{"compound": "Fe3PtPd2Ni2", "space_group": "Amm2", "system": "-1% biaxial strain in the (010) plane", "method": "PET-OMat-S (machine-learned potential)", "strain energy per atom [meV/atom]": 1.748, "⟨σ_∥⟩ (tension positive) [GPa]": -2.182}
{"compound": "Sn2Ge5Se7", "space_group": "No. 166", "system": "+1.5% (0001) biaxial strain", "method": "MACE-MPA-0 (machine-learned potential)", "strain energy per atom [meV/atom]": 2.248, "⟨σ_∥⟩ (tension positive) [GPa]": 0.992}
{"compound": "WC-type zirconium monotelluride", "system": "uniaxial strain ε = -1.2% along [11-20]", "method": "PET-OMAD-S (machine-learned potential)", "strain energy per atom [meV/atom]": 1.182, "stress along the uniaxial loading direction (positive for tension) [GPa]": -1.365}
{"compound": "NiCs2BrCl5", "space_group": "No. 107", "system": "under biaxial strain of +2.4% in the (001) plane, other dimensions fixed", "method": "PET-OMat-S (machine-learned potential)", "strain energy per atom [meV/atom]": 2.438, "⟨σ_∥⟩ (tension positive) [GPa]": 0.467}